Computed values

Formula & Symmetry & Case & Theory & Remark & Result \\
\hline
WYN3(010) surface & No. 40 & slab thickness = 21.7 Å & optPBE-vdW & doubtful: it includes the strain energy of another functional's geometry & surface energy γ 1.18 J/m² \\
3R-copper aluminum oxide & - & As_O, 1 out of 14 & DFT (PBEsol) & - & energy of substitution 8.40 eV \\
BiPd4Pt4(100) surface & No. 139 & slab thickness = 4.2 Å & DFT (r2SCAN) & - & surface energy γ 1.80 J/m² \\
IrAsTe & No. 198 & Ir_Te (q = 0), 48-atom cell, μi = μi(pure element) & hybrid DFT (HSE06) & doubtful: it includes the strain energy of another functional's geometry & formation enthalpy 3.73 eV \\
InAg2BS4 & No. 82 & - & r²SCAN+D4 & - & ΔEf -0.51 eV atom⁻¹ \\
InBaAs(100) surface & No. 62 & slab thickness = 7.8 Å & r²SCAN+SOC & - & vacuum work function 3.34 eV \\
Mo5V5Nb2 & No. 12 & Vac_V (q = 0) (next to 6 Mo, 4 Nb and 4 V), 36-atom cell, μi = μi(pure element) & hybrid DFT (HSE06) & doubtful: it includes the strain energy of another functional's geometry & formation enthalpy 4.39 eV \\
SrFeO6I & P312 & (11-20) surface, 7.8 Å film & BLYP & not the ground state & net spin moment 0.41 μB per atom \\
Ga2Ag3(10-11) surface & No. 148 & slab thickness = 12.0 Å & HISS & - & vacuum work function 4.42 eV \\
Mn5Ge & Cmmm & (100) surface, 5.6 Å film & hybrid DFT (HSE06) & - & calculated band gap Eg 0.00 eV \\
UIr2Si2 & P4/nmm & (100) surface, 6.1 Å film & DFT (PBEsol) & not the ground state & density of electronic states g(E) within roughly 0.2 eV on either side of the Fermi level 1.739 states/eV per atom; spin polarization near the Fermi level 59.98 %; max. atomic spin moment ms 2.085 μ_B \\
In5CaO8 & No. 216 & Zn_In (4-fold site), 1 out of 20 & DFT (PBEsol) & doubtful: the k-mesh, or the interpolation on it, may be too coarse & density of electronic states g(E) within roughly 0.4 eV on either side of the Fermi level 0.081 states/eV per atom \\
PdFeOTe & P4/nmm & (100) surface, 7.7 Å film & DFT (r2SCAN) & - & density of electronic states g(E) within roughly 0.2 eV on either side of the Fermi level 0.420 states/eV per atom; spin polarization near the Fermi level -9.32 %; max. atomic spin moment ms 3.560 μ_B \\
Co5Te6 & No. 148 & - & DFT (PBEsol) & - & C33 169.7 GPa; C44 56.15 GPa; νH 0.293; polycrystalline P-wave velocity 4.619 km/s; vt (polycrystal) 2.501 km/s; ΘD (elastic) 316.6 K \\
GeSi5(010) surface & No. 11 & hydrogen-terminated film, 3.9 Å thick & DFT (r2SCAN) & - & conduction band minimum below the vacuum level 2.83 eV \\
Ca4CuGa & I422 & - & hybrid DFT (HSE06) & - & density of electronic states g(E) within roughly 0.4 eV on either side of the Fermi level 0.693 states/eV per atom \\
AlFe2(100) surface & No. 139 & slab thickness = 5.7 Å & DFT (r2SCAN) & - & surface energy γ 2.28 J/m² \\
ScRu4Sn6 & I-42m & (001) surface, 14.6 Å film & hybrid DFT (HSE06) & - & vacuum work function 4.74 eV \\
TiW2HfO8(001) surface & No. 71 & slab thickness = 10.3 Å & DFT (r2SCAN) & - & average distance from each atom to its closest neighbor 1.963 Å; z_max − z_min of the slab's atomic positions 10.01 Å; closest atom–atom distance 1.857 Å \\
vanadium monoxide(11-20) surface & No. 166 & slab thickness = 5.3 Å & DFT (PBEsol) & doubtful & vacuum work function 3.18 eV \\
AuBi2Sb & R-3m & (11-20) surface, 10.7 Å film & rMS-RPBEl & doubtful: it includes the strain energy of another functional's geometry & surface energy γ 0.39 J/m² \\
Nb2NiSi2 & Immm & V substituting for Nb, 25% V & rVV10 & - & density of electronic states g(E) within roughly 0.4 eV on either side of the Fermi level 0.443 states/eV per atom \\
murdochite-type MnMg6O8 & - & - & DFT (PBEsol) & - & C44 115.7 GPa; max. atomic spin moment ms 2.566 μ_B; νH 0.205 \\
FeAl3Si2 & I4cm & neutral Fe vacancy, 24-atom cell, from the pure elements & DFT (PBEsol) & - & formation enthalpy 3.03 eV \\